Calculated properties

Q: What does r²SCAN+rVV10 give for ordered NiGe0.25Si0.75 (Pm, #6)?
A: The D(E) averaged from about 0.2 eV below to about 0.2 eV above EF is 0.259 states/eV per atom.

Task: estimate the MACE-MPA-0 (machine-learned potential) result for Li2SrTa2S7 (I4/mmm, #139) (remark: doubtful: it relaxed to a cell whose proportions differ from the given one's by over 8%).
Answer: atomic volume 21.8 Å^3/atom

Task: estimate the CHGNet 0.3.0 (machine-learned potential) result for L21 Co2MnGa.
Answer: incompressibility 189 GPa

Q: What does PBE+D3(BJ) give for Al2B2N3As (P3m1, #156) (on the lattice of Al2B2N3P)?
A: The D(E) averaged from about 0.4 eV below to about 0.4 eV above EF is 0.098 states/eV per atom.

Q: What does GGA-PBEsol give for KY3S3TeSe (P-6, #174) (on the lattice of AgY3S3TeSe)?
A: The average nearest-neighbor distance ⟨dNN⟩ is 2.597 Å and the average nearest-neighbor distance at the 3-coordinate K site is 2.762 Å.

Q: What does GGA-PBEsol give for ScNiAs (F-43m, #216)?
A: The E_form is -1.03 eV atom⁻¹.

Q: What does GGA-PBE give for ordered LiTa0.5Nb0.5O3 (C2, #5) (-0.75% biaxial strain in the (001) plane)?
A: The orientationally averaged effective hole mass (harmonic average) is 1.549 mₑ, the strain energy per atom is 1.302 meV/atom and the mean in-plane stress (negative in compression) is -1.807 GPa.

Q: What does GGA-PBE give for YTlOSe (Pmm2)?
A: The atomic volume is 29.5 Å^3/atom.